formula, space group, case, method, result
tetragonal RbInZr2O6, I-42m, P = 4 GPa, revTPSS, computed energy gap 1.8 eV
orthorhombic BiScO3 (bismuth scandate), Pnma, -, DFT (PBEsol), length of lattice vector a 5.842 Å; lattice parameter b 8.000 Å; cell parameter along the c axis 5.537 Å; ρ 7.750 g/cm^3; mean nearest-neighbour distance 2.140 Å; minimum distance from Sc to its nearest neighbors 2.110 Å
monoclinic ordered Ga0.25Al0.75N, Pm, "(010) in-plane biaxial strain of +2%, no out-of-plane cell relaxation", DFT (PBEsol), hole effective mass (harmonic mean over directions) 0.668 m_e; elastic strain energy 12.16 meV atom⁻¹; mean biaxial stress (tension positive) 8.780 GPa
monoclinic ordered AgGa0.5Al0.5O2, C2/m, P = 15 GPa, PBE+D3(BJ), hole effective mass (harmonic mean over directions) 1.094 m_e